First-principles data

With ωB97M-V//ωB97X-D3(BJ), we obtain for the gas-phase oxidative addition Ni(PF3)3 + SiH4 → NiH(SiH3)(PF3)3 (remark: this method missed its lab check on activation energies; part of the path wasn't followed, so the barrier may be higher) a transition-state enthalpy at 298 K (relative to the separated reactants, triplet path) of 180.5 kJ/mol.

Calculations on a Zn atom (bonded to 4 O; 3.85 Å from the defect) at an O vacancy (charge 0; the missing O was bonded to 1 In and 2 Ga; nearest metals In at 1.6 Å, Ga at 1.7 Å, Ga at 2.1 Å, Ga at 3.5 Å and Ga at 3.7 Å) in amorphous In-Ga-Zn-O (In:Ga:Zn = 1:2:1) with LAK on r2SCAN geometries (remark: such values missed their lab check; a learned potential made the glass) yield a C_Q (e²qQ/h) of ⁶⁷Zn of 31.4 MHz.

Calculations on the Al_Ga-O_i associate in indium gallium zinc oxide (P2/m) (Ga and Zn ordered in rows, charge 0, Cs symmetry, atom: the defect's Al, with 5 O as neighbours) with r2SCAN meta-GGA yield a largest eigenvalue of the on-site force-constant matrix (all other atoms held fixed) of 24.6 eV/Å², an intermediate principal value of the onsite force-constant tensor Φii (all other atoms clamped) of 22.6 eV/Å² and an on-site force constant along the softest direction (all other atoms fixed) of 20.9 eV/Å².

Calculations on gas-phase SiCl3 elimination from Co(SiCl3)(CO)3⁻ yielding Co(CO)3⁻ with ωB97M-V//ωB97X-D3(BJ) (remark: not checked against measurements; far from the other functionals; the double hybrid and the other functionals disagree) yield a dissociation energy (T = 0 K) of 3.79 eV.